Calculated properties

According to r²SCAN, antipolar orthorhombic (Pbca) ZrO2 doped with 6.25 cat.% Gd, charge-compensated by oxygen vacancies on 1.56% of the O sites (epitaxial constraint: polar phase (001), biaxial strain -2%, orientation of lowest energy for this phase, 1 SQS, Zr30Gd2O63) (remark: not checked against measurements; 4f levels left out) has a calculated band gap (counting any defect levels) of 3.93 eV.
According to HSE06 on r2SCAN+rVV10 geometries, polar Pca2₁ HfO2 containing Ca on 3.12% of cation sites together with compensating O-site vacancies on 1.56% of O sites ((001) film with εxx = εyy = +1% in the film plane, one Hf31CaO63 SQS supercell, homogeneous reversal via space group Pbcm, O atoms traversing the cation planes) has a calculated band gap (at the transition state) of 4.79 eV.
At the HSE06 on r2SCAN+rVV10 geometries level, polar Pca2₁ Hf0.5Zr0.5O2 containing Ba on 3.12% of cation sites together with compensating O-site vacancies on 1.56% of O sites (film orientation (001), +3% biaxial strain, Zr16Hf15BaO63 simulation cell, one quasi-random structure) (remark: not checked against measurements) shows a calculated band gap (counting any defect levels) of 5.11 eV.
According to PBEsol, (In, Ta)-codoped t-ZrO2 (P42/nmc) with dopants on 6.25% and 6.25% of cation sites, respectively (zero stress, one Zr28In2Ta2O64 special quasirandom structure (SQS)) (remark: not checked against measurements) has a calculated band gap (counting any defect levels) of 3.82 eV.